Formula & Case & Functional & Remark & A_iso(⁷⁵As) [MHz] & ⁷⁵As anisotropic hyperfine constant b (A∥ = a + 2b) [MHz] \\
\hline
zinc-blende gallium monoarsenide & H at an interstitial site next to a Mg substitutional on Ga, charge -1, spin 1/2, about Cs symmetry, nucleus: As with 1 H at 1.71 Å, 3 Ga at 2.45 to 2.57 Å and 1 Mg at 2.58 Å, 1.71 Å from the atom with the most spin & DFT-HSE06 & this charge is never the stable one; not fully relaxed; the isotropic part lacks core polarization; in a test radical the isotropic part was over 25% off the all-electron value & 620 & 28.2 \\